When Ag5Al2F12 (C2/m) is calculated with DFT-r2SCAN, the average Bader volume per Ag atom is 18.7 Å3, the average Bader volume per Al atom is 3.1 Å3 and the average Bader volume per F atom is 13.6 Å3. We ran r2SCAN+U on orthorhombic LiPuO3 (No. 62) and found that its average Bader volume per Li atom is 3.5 Å3, its average Bader volume per Pu atom is 14.8 Å3 and its average Bader volume per O atom is 15.0 Å3. When monoclinic Rb2MnU2Se6 (No. 12) is calculated with r2SCAN+rVV10, the average Bader volume per Rb atom is 29.2 Å3, the average Bader volume per Mn atom is 13.3 Å3, the average Bader volume per U atom is 20.7 Å3 and the average Bader volume per Se atom is 36.9 Å3. We ran r2SCAN+rVV10 on triclinic C26H36N2O4 (No. 2) and found that its average Bader volume per C atom is 9.1 Å3, its average Bader volume per H atom is 6.4 Å3, its average Bader volume per O atom is 14.5 Å3 and its average Bader volume per N atom is 14.2 Å3. We ran r2SCAN+rVV10 on monoclinic K2ZnI4 (No. 4) and found that its average Bader volume per K atom is 23.0 Å3, its average Bader volume per Zn atom is 15.2 Å3 and its average Bader volume per I atom is 54.3 Å3. We ran DFT-r2SCAN on tetragonal Sr2ZnIn8 (No. 123) and found that its average Bader volume per Sr atom is 19.3 Å3, its average Bader volume per Zn atom is 18.6 Å3 and its average Bader volume per In atom is 29.9 Å3. When YPd5Si (P4/mmm) is calculated with DFT-r2SCAN, the average Bader volume per Y atom is 13.1 Å3, the average Bader volume per Pd atom is 18.1 Å3 and the average Bader volume per Si atom is 10.3 Å3. We ran DFT-r2SCAN on monoclinic EuAgP4O12 (No. 14) and found that its average Bader volume per Ag atom is 19.3 Å3, its average Bader volume per Eu atom is 15.0 Å3, its average Bader volume per P atom is 2.8 Å3 and its average Bader volume per O atom is 15.4 Å3.